Computed values

Al₂PrSi₂ in P3̄m1
functional: DFT (r2SCAN)
DOS within ~0.2 eV of EF: 0.801 states/eV per atom
DOS spin polarization near EF: 76.17 %
highest spin magnetic moment among all atomic sites: 2.110 μ_B

Al3B2P4As in Cm, Ge substituting for Al (next to 1 As and 3 P), 1 in 21
functional: DFT (PBEsol)
remark: doubtful: the cell isn't fully relaxed
substitution energy E_sub: 1.39 eV

ordered Hf₀.₄Zr₀.₆Se₀.₈Te₁.₂ in Cm, free-standing 2D crystal, 2-layer-thick film
functional: DFT (r2SCAN)
DOS within ~0.2 eV of EF: 0.143 states/eV per atom

Sn₂Sr₃Zn₂ in C2/m, calcium on the strontium site (12-fold site), 1 in every 15 substituted
functional: BEEF-vdW
DOS within ~0.4 eV of EF: 0.482 states/eV per atom

Nb₂P₃Ta in Cm, neutral niobium-site vacancy (site 4 of 4), 48-site supercell, all Δμ = 0 relative to the elemental phases
functional: DFT (r2SCAN)
formation energy E_f: 4.76 eV

GeIrP in Pmn2₁
functional: PET-OMat-S (machine-learned potential)
lowest zone-centre optic mode frequency (negative when imaginary): 109.1 cm^-1

Hf3TaFe4 in P4/mmm, (110) surface, 6.5 Å film
functional: DFT (PBEsol)
DOS within ~0.2 eV of EF: 1.109 states/eV per atom
highest spin magnetic moment among all atomic sites: 0.872 μ_B

(100) AlAs₃BGa surface in Imm2, slab thickness = 7.5 Å
functional: hybrid DFT (HSE06)
remark: doubtful: it includes the strain energy of another functional's geometry
γ_surf: 0.71 J m⁻²

Sr2OBr2 in Ibam
functional: r2SCAN+D3(BJ)
calculated maximum gap around the Fermi energy: 4.018 eV
calculated energy separation between the highest filled and lowest empty states: 4.018 eV

BaPdInSn2, (100) film, about 10 Å thick (on the ordered crystal's own axes), with Cd for the outermost In
functional: PBEsol+DMFT
largest persistent d-electron local moment in the paramagnet: 0.006 μ_B
maximum equal-time d-shell moment: 0.604 μ_B
effective mass enhancement: 1.001

Mg2TeO5 in C2/c, neutral Te vacancy, 48-atom cell
functional: r2SCAN+D3(BJ)
total spin moment ms of the cell: 6 μ_B
highest spin magnetic moment among all atomic sites: 1.170 μ_B

AlCo₆Ti in P4/mmm, neutral cobalt-site vacancy (next to 2 Al, 8 Co and 2 Ti), 32-atom supercell
functional: DFT (r2SCAN)
remark: doubtful
DOS within ~0.4 eV of EF: 0.700 states/eV per atom
DOS spin polarization near EF: -61.51 %
total spin moment ms of the cell: 27.83 μ_B
highest spin magnetic moment among all atomic sites: 1.572 μ_B

Br₂I₄Rb₂Tc in C2/m
functional: r2SCAN+D3(BJ)
calculated VBM–CBM gap: 0.00 eV

TaMo2 in P4/mmm
functional: DFT (PBEsol)
elastic stiffness constant C33: 445.9 GPa
elastic stiffness constant C44: 90.56 GPa
νH: 0.317
speed of sound (longitudinal, polycrystalline): 5.583 km/s
S-wave velocity of the polycrystalline material: 2.891 km/s
Debye characteristic temperature from elastic data: 382.5 K

Pt6Cu5Sb in Immm, (001) surface, 5.9 Å film
functional: DFT (r2SCAN)
γ_surf: 2.11 J m⁻²

MgMn₂O₈ in P3̄m1, free-standing 2D crystal, 1-layer slab
functional: HSEsol
calculated smallest direct gap: 3.073 eV
hole effective mass mh* harmonically averaged over directions: 1.837 m₀

(100) Co₅FeNi₂ surface in I4/mmm, slab thickness = 3.5 Å
functional: hybrid DFT (HSE06)
remark: doubtful: the cells may be in different spin or electronic states, so their differences needn't come from the stated change
DOS within ~0.2 eV of EF: 0.154 states/eV per atom
DOS spin polarization near EF: 9.80 %

SSc₆Te₄ in C2/m
functional: PET-OMat-S (machine-learned potential)
remark: doubtful: the cell and its end members may not have kept one structure
energy of mixing ΔE_mix (reference states: Sc₆S₅ and Sc₆Te₅, both in space group C2/m): -0.843 meV/atom

B₂BaO₆Sc in R3̄, neutral native scandium interstitial, 30-site supercell, all Δμ = 0 relative to the elemental phases
functional: DFT (PBEsol)
formation energy E_f: -8.51 eV

Ta2MoCo9 in P-3m1, (0001) surface, 6.2 Å film
functional: DFT (r2SCAN)
net magnetic moment μ: 0.75 Bohr magnetons per atom

Au₂InMg₃ in Pmc2₁
functional: DFT (r2SCAN)
DOS within ~0.4 eV of EF: 0.285 states/eV per atom

FeLa₂LiO₆ in R3̄
functional: r2SCAN+rVV10
remark: not the ground state
highest spin magnetic moment among all atomic sites: 2.443 μ_B

(100) As₂CuLu surface in P4/nmm, slab thickness = 3.8 Å
functional: hybrid DFT (HSE06)
remark: doubtful
electron affinity χ: 4.38 eV

InNTi₃ in Pm3̄m, rhodium on the titanium site, 1 in every 24 substituted
functional: SevenNet-l3i5 (machine-learned potential)
substitution energy E_sub: 1.42 eV